Computed values

Task: estimate the DFT-PBEsol result for a neutral tin antisite on the nickel site (site 1 of 3) in Sr₂Ni₄SnSb₃ (P4̄m2, tetragonal) (30-atom supercell).
Answer: D(E) averaged from about 0.4 eV below to about 0.4 eV above E_F 0.508 states/eV per atom

Q: What does N12-SX give for a (010) slab of AgInTe₂ (Pna2₁, orthorhombic) (9.1 Å thick) (remark: doubtful: it includes the strain energy of another functional's geometry)?
A: The E_surf is 0.20 J/m².

Q: What does HSE12 give for Ti₄Zr₂Co₅Rh (I4/mmm, tetragonal)?
A: The calculated band-gap energy is 0.00 eV.

Task: estimate the DFT-PBEsol result for erbium substituting for scandium in Sc₂Co₃Ga (R3̄m, rhombohedral) (substituted fraction x = 1/8).
Answer: a 4.990 angstrom, lattice parameter c 11.50 angstrom, ⟨d⟩ from the doped site to its 16 NNs 2.936 angstrom and relative change in volume per atom 1.190 %

Task: estimate the hybrid DFT (HSE06) result for MgCdS2 (Pna21).
Answer: formation energy from the elements -1.15 eV/atom

Q: What does DFT-PBEsol give for a (010) slab of ordered Mg₀.₄Zn₀.₆S₀.₈Se₀.₂ (Imm2, orthorhombic) (7.8 Å thick)?
A: The calculated band-gap energy is 2.32 eV.

Q: What does MVS give for tungsten substituting for niobium (site 2 of 2) in Ta₂Nb₃VN₆ (P6̄m2, hexagonal) (substituted fraction x = 1/12)?
A: The D(E) averaged from about 0.4 eV below to about 0.4 eV above E_F is 0.205 states/eV per atom.

Q: What does HSEsol give for phosphorus substituting for nitrogen (site 2 of 7) in HfZr₅TiN₇ (Cm, monoclinic) (substituted fraction x = 1/21)?
A: The D(E) averaged from about 0.4 eV below to about 0.4 eV above E_F is 0.294 states/eV per atom.

Task: estimate the hybrid DFT (HSE06) result for Ti₂ZrCoRh₂ (I4mm, tetragonal).
Answer: net spin moment 0.06 Bohr magnetons per atom

Q: What does SOGGA give for a neutral Sn-on-Ir antisite (site 2 of 3) in Sc2Ir3Sn2 (R3m) (28-atom cell, from the pure elements) (remark: doubtful: it includes the strain energy of another functional's geometry)?
A: The ΔE_f is 1.96 eV.

Task: estimate the DFT-PBEsol result for a (101) slab of Mg₂Zr₂Zn (I4/mmm, tetragonal) (9.3 Å thick).
Answer: E_vac − E_F 3.48 eV

Task: estimate the MACE-MPA-0 (machine-learned potential) result for a (110) slab of TiAuCuIn (F4̄3m, cubic) (6.8 Å thick).
Answer: E_surf 0.98 J/m²